Simulation summary

C15H13ClN4O (P-1, no. 2) by r2SCAN+rVV10 → electrons per atom (filled shells, N 2p) 3.4, band centre from the valence band top (filled shells, N 2p) -5.23 eV, electrons per atom (filled shells, Cl 3p) 5.1, band centre from the valence band top (filled shells, Cl 3p) -3.38 eV
ScMgPdAu (F-43m, no. 216) by r2SCAN → electrons per atom (filled shells, Sc 3d) 1.9, band centre from the Fermi level (filled shells, Sc 3d) -2.45 eV, electrons per atom (filled shells, Pd 4d) 9.5, band centre from the Fermi level (filled shells, Pd 4d) -3.18 eV, electrons per atom (filled shells, Au 5d) 9.7, band centre from the Fermi level (filled shells, Au 5d) -5.31 eV
Rb2Au2SeS (Amm2, no. 38) by r2SCAN+rVV10 → electrons per atom (filled shells, Rb 4p) 6.0, band centre from the valence band top (filled shells, Rb 4p) -11.07 eV, electrons per atom (filled shells, Au 5d) 9.6, band centre from the valence band top (filled shells, Au 5d) -3.42 eV, electrons per atom (filled shells, Se 4p) 4.9, band centre from the valence band top (filled shells, Se 4p) -2.40 eV
HfNiZn2 (Cmcm, no. 63) by r2SCAN → electrons per atom (filled shells, Hf 5d) 3.4, band centre from the Fermi level (filled shells, Hf 5d) -2.44 eV, electrons per atom (filled shells, Ni 3d) 8.9, band centre from the Fermi level (filled shells, Ni 3d) -2.13 eV, electrons per atom (filled shells, Zn 3d) 9.9, band centre from the Fermi level (filled shells, Zn 3d) -7.41 eV
Cd2Ru2O7 (Fd-3m) by r2SCAN → electrons per atom (filled shells, Cd 4d) 9.9, band centre from the valence band top (filled shells, Cd 4d) -6.83 eV, electrons per atom (filled shells, Ru 4d) 5.5, band centre from the valence band top (filled shells, Ru 4d) -4.38 eV, electrons per atom (filled shells, O 2p) 4.9, band centre from the valence band top (filled shells, O 2p) -3.40 eV
Y2TeS2 (Immm, no. 71) by r2SCAN+rVV10 → electrons per atom (filled shells, Y 4d) 1.8, electrons per atom (filled shells, Te 5s) 1.7, band centre from the valence band top (filled shells, Te 5s) -9.76 eV, electrons per atom (filled shells, Te 5p) 4.7, band centre from the valence band top (filled shells, Te 5p) -1.16 eV, electrons per atom (filled shells, S 3p) 4.7
CsKSnSeS2 (C2/m) by r2SCAN+rVV10 → electrons per atom (filled shells, Cs 5p) 6.0, band centre from the valence band top (filled shells, Cs 5p) -7.50 eV, electrons per atom (filled shells, K 3p) 6.0, band centre from the valence band top (filled shells, K 3p) -12.88 eV, electrons per atom (filled shells, Sn 5s) 1.2, band centre from the valence band top (filled shells, Sn 5s) -7.81 eV
Y2HfIr4Si3 (P-4m2, no. 115) by r2SCAN → electrons per atom (filled shells, Y 4d) 2.0, band centre from the Fermi level (filled shells, Y 4d) -2.95 eV, electrons per atom (filled shells, Hf 5d) 3.1, band centre from the Fermi level (filled shells, Hf 5d) -3.18 eV, electrons per atom (filled shells, Ir 5d) 8.1, band centre from the Fermi level (filled shells, Ir 5d) -3.43 eV
MgZrIrCu (F-43m, no. 216) by r2SCAN → electrons per atom (filled shells, Zr 4d) 3.3, band centre from the Fermi level (filled shells, Zr 4d) -2.77 eV, electrons per atom (filled shells, Ir 5d) 8.2, band centre from the Fermi level (filled shells, Ir 5d) -2.92 eV, electrons per atom (filled shells, Cu 3d) 9.7, band centre from the Fermi level (filled shells, Cu 3d) -3.39 eV
Fr2PaBr6 (Fm-3m, no. 225) by r2SCAN+rVV10 → electrons per atom (filled shells, Pa 6d) 2.3, electrons per atom (filled shells, Pa 5f) 1.9, band centre from the valence band top (filled shells, Pa 5f) -1.34 eV, electrons per atom (filled shells, Br 4p) 5.4, band centre from the valence band top (filled shells, Br 4p) -3.43 eV
Hf3Ru4Zn (P4/mmm, no. 123) by r2SCAN → electrons per atom (filled shells, Hf 5d) 2.9, band centre from the Fermi level (filled shells, Hf 5d) -2.58 eV, electrons per atom (filled shells, Ru 4d) 7.5, band centre from the Fermi level (filled shells, Ru 4d) -2.17 eV, electrons per atom (filled shells, Zn 3d) 9.9, band centre from the Fermi level (filled shells, Zn 3d) -6.80 eV
RbCuMgS2 (Cmme, no. 67) by r2SCAN+rVV10 → electrons per atom (filled shells, Rb 4p) 6.0, band centre from the valence band top (filled shells, Rb 4p) -10.91 eV, electrons per atom (filled shells, Cu 3d) 9.7, band centre from the valence band top (filled shells, Cu 3d) -1.46 eV, electrons per atom (filled shells, S 3p) 5.3, band centre from the valence band top (filled shells, S 3p) -2.56 eV
EuB12H12 (P31c, no. 159) by r2SCAN → electrons per atom (filled shells, H 1s) 0.9, band centre from the valence band top (filled shells, H 1s) -6.00 eV
Ca3AgSn2 (Pnma, no. 62) by r2SCAN → electrons per atom (filled shells, Ag 4d) 9.8, band centre from the Fermi level (filled shells, Ag 4d) -4.92 eV, electrons per atom (filled shells, Sn 5s) 1.7, band centre from the Fermi level (filled shells, Sn 5s) -7.02 eV, electrons per atom (filled shells, Sn 5p) 4.1, band centre from the Fermi level (filled shells, Sn 5p) -1.50 eV
RaAu2F12 (P-4m2, no. 115) by r2SCAN+rVV10 → electrons per atom (filled shells, Au 5d) 7.9, band centre from the valence band top (filled shells, Au 5d) -5.13 eV, electrons per atom (filled shells, F 2p) 5.5, band centre from the valence band top (filled shells, F 2p) -2.19 eV
Ta3Zn4 (I4/mmm, no. 139) by r2SCAN → electrons per atom (filled shells, Ta 5d) 4.4, band centre from the Fermi level (filled shells, Ta 5d) -2.20 eV, electrons per atom (filled shells, Zn 3d) 9.9, band centre from the Fermi level (filled shells, Zn 3d) -7.83 eV